Calculated properties

| compound | system | functional | remark | elevation gain of the departing fragment at 90.88 fs [Å] | elevation gain of the departing fragment at 126.61 fs [Å] |
|---|---|---|---|---|---|
| a-SiO2 surface at a free OH coverage of 1.4 per nm² | recoil ejection of Si(OH) from the surface, E_recoil = 20.29 eV applied to Si(OH) as a whole along the outward surface normal, 3 Si-O surface bonds, Si 1.05 Å below the topmost atom, 1.45 nm² cell, 0 K, single trajectory, desorbing fragment = kicked atoms and any ligands dragged along, minus those lost | r2SCAN molecular dynamics | a learned potential made the glass | 3.51 | 4.00 |